Calculated properties

AlCrGa2O6 (R3) by r²SCAN+U and HSE06 => frequency of the strongest IR mode 526 cm⁻¹, maximum IR mode intensity 2540 km/mol, total infrared intensity 7870 km/mol, largest ω_LO among the polar modes 776 cm⁻¹